Q: What does PBEsol on r2SCAN geometries give for W_Ti substitutional defect in amorphous TiB2 (averaged over sites) (remark: not checked against measurements; a learned potential made the glass; some hops differ from the host atom's; sites were chosen for an easy hop of the host's atom)?
A: The dopant–vacancy pair binding energy, adjacent Ti vacancy, positive if attractive is 0.05 eV and the activation energy of the vacancy hop relative to that of Ti itself (difference in barriers minus vacancy binding) is 0.85 eV.